DFT results

[r²SCAN+rVV10] lone niobium adatom on monolayer WSe2 (remark: this method missed its lab check on metal adatoms; one such structure, met by chance): E_ads relative to the isolated atom, incorporated or surface-restructured configuration = -3.751 eV
[harmonic transition-state theory on r²SCAN+rVV10//rev-vdW-DF2] CF3C(O)CO* → CC(CF3)O* + O* on Ir(100) (remark: the same calculation in rev-vdW-DF2 missed its lab check on barriers): log10 kf(200 °C) in s⁻¹ = 2.8, log10 kf(300 °C) in s⁻¹ = 4.5, log10 kf(400 °C) in s⁻¹ = 5.7, 300 °C reverse rate constant per site at unit coverages, log10(k/s⁻¹) = 3.9